compound  space group  method  per-atom electron population of the occupied Cr(3d) states  occupied Cr 3d band center relative to the Fermi level [eV]  per-atom electron population of the occupied Mn(3d) states  occupied Mn 3d band center relative to the Fermi level [eV]  per-atom electron population of the occupied Zn(3d) states  occupied Zn 3d band center relative to the Fermi level [eV]
Cr4Mn2Zn3N3  C2/c  DFT (r2SCAN)  4.9  -2.67  5.5  -3.23  10  -7.42